First-principles data

| compound | symmetry | functional | result |
|---|---|---|---|
| Cr3CP | Cmcm | r2SCAN | shear modulus of elasticity 111 GPa; modulus of elasticity 262 GPa |
| W2Be2C3 | P63/mmc | r2SCAN | shear modulus of elasticity 283.6 GPa |
| Cs3YBi2Se6 | C2/m | r²SCAN+rVV10 | shear modulus of elasticity 21 GPa; modulus of elasticity 54 GPa |
| Sr7Sc2Hf4V2As2O17 | I4/mmm | r2SCAN | shear modulus of elasticity 79 GPa; modulus of elasticity 197 GPa |
| Y2MnNi3 | P-3m1 | r2SCAN | shear modulus of elasticity 44 GPa; modulus of elasticity 115 GPa |
| InAlSi2S6 | R3 | r2SCAN | shear modulus of elasticity 19 GPa; modulus of elasticity 46 GPa |
| Fe3Pd3Pt2 | C222 | r2SCAN | shear modulus of elasticity 79 GPa; modulus of elasticity 211 GPa |
| VRuRhIr | Pmmm | r2SCAN | shear modulus of elasticity 184 GPa; modulus of elasticity 460 GPa |
| MoMnC | Fdd2 | r2SCAN | shear modulus of elasticity 115 GPa; modulus of elasticity 288 GPa |
| Fe6Al9Ge | P4mm | r2SCAN | shear modulus of elasticity 106 GPa; modulus of elasticity 246 GPa |
| NaAl(SeO4)2 | C2/m | r2SCAN | shear modulus of elasticity 35 GPa; modulus of elasticity 85 GPa |
| NbMo2O6 | Pc | r²SCAN+U | shear modulus of elasticity 87 GPa; modulus of elasticity 231 GPa |